{"compound": "V_O in a-Ga-Sn-O (Ga:Sn = 1:1)", "system": "mean across sites", "method": "HISS", "remark": "a learned potential made the glass; leaves out levels buried in the valence band, so may be too shallow; some of its traps are shallow in r2SCAN, and may ionise in a larger cell", "filled Kohn-Sham defect level relative to the conduction band minimum (charge 0) [eV]": -2.30}
{"compound": "V_OH defect (one H inside an O vacancy) in a-In-W-Zn-O with In:W:Zn = 3:1:2", "system": "mean across sites", "method": "DD-PBE0", "remark": "a learned potential made the glass; not checked against measurements; leaves out levels buried in the valence band, so may be too shallow", "filled Kohn-Sham defect level relative to the conduction band minimum (charge -1) [eV]": -2.27}
{"compound": "missing oxygen atom in amorphous In-Si-Zn oxide with In, Si and Zn in the atomic ratio 3:1:2", "system": "mean across sites", "method": "HSE06 (relaxed in HSE06)", "remark": "a learned potential made the glass; probably too shallow; leaves out levels buried in the valence band, so may be too shallow; some of its traps are shallow in r2SCAN, and may ionise in a larger cell", "filled Kohn-Sham defect level relative to the conduction band minimum (charge 0) [eV]": -1.34}
{"compound": "V_OH defect (one H inside an O vacancy) in a-In-Ga-Sn-O with In:Ga:Sn = 1:1:1", "system": "mean across sites", "method": "r2SCAN", "remark": "a learned potential made the glass; not checked against measurements; leaves out levels buried in the valence band, so may be too shallow; some of its traps are shallow in r2SCAN, and may ionise in a larger cell", "filled Kohn-Sham defect level relative to the conduction band minimum (charge -1) [eV]": -0.23}